Simulation summary

TlSc3(BO3)4 (space group R32) by DFT-r2SCAN → rms vibrational amplitude of thallium along a single axis at T = 0 K 0.033 Å, rms vibrational amplitude of scandium along a single axis at T = 0 K 0.041 Å, rms vibrational amplitude of boron along a single axis at T = 0 K 0.052 Å, rms vibrational amplitude of oxygen along a single axis at T = 0 K 0.058 Å
rhombohedral Cu2NiMn3O8 (space group R-3m) by r2SCAN+U → rms vibrational amplitude of copper along a single axis at T = 0 K 0.044 Å, rms vibrational amplitude of nickel along a single axis at T = 0 K 0.038 Å, rms vibrational amplitude of manganese along a single axis at T = 0 K 0.036 Å, rms vibrational amplitude of oxygen along a single axis at T = 0 K 0.053 Å
full-Heusler Co2CrGa by DFT-r2SCAN → rms vibrational amplitude of cobalt along a single axis at T = 0 K 0.039 Å, rms vibrational amplitude of chromium along a single axis at T = 0 K 0.039 Å, rms vibrational amplitude of gallium along a single axis at T = 0 K 0.038 Å
rhombohedral InZr2(PO4)3 (space group R-3c) by DFT-r2SCAN → rms vibrational amplitude of indium along a single axis at T = 0 K 0.065 Å, rms vibrational amplitude of zirconium along a single axis at T = 0 K 0.034 Å, rms vibrational amplitude of phosphorus along a single axis at T = 0 K 0.040 Å, rms vibrational amplitude of oxygen along a single axis at T = 0 K 0.065 Å
MgS (space group F-43m) by DFT-r2SCAN → rms vibrational amplitude of magnesium along a single axis at T = 0 K 0.060 Å, rms vibrational amplitude of sulfur along a single axis at T = 0 K 0.054 Å
monoclinic Ba3B2S6 (space group C2/c) by r2SCAN+rVV10 → rms vibrational amplitude of barium along a single axis at T = 0 K 0.041 Å, rms vibrational amplitude of boron along a single axis at T = 0 K 0.062 Å, rms vibrational amplitude of sulfur along a single axis at T = 0 K 0.057 Å
D019 Fe3Sn (space group P63/mmc) by DFT-r2SCAN → rms vibrational amplitude of iron along a single axis at T = 0 K 0.045 Å, rms vibrational amplitude of tin along a single axis at T = 0 K 0.035 Å
hexagonal V3AlC2 (space group P63/mmc) by DFT-r2SCAN → rms vibrational amplitude of vanadium along a single axis at T = 0 K 0.035 Å, rms vibrational amplitude of aluminum along a single axis at T = 0 K 0.050 Å, rms vibrational amplitude of carbon along a single axis at T = 0 K 0.049 Å